First-principles data

Task: estimate the optB86b-vdW on r2SCAN geometries result for Cr on Ti's site in TiSi2 in Cmcm.
Answer: magnetic moment on the Cr atom 1.26 μB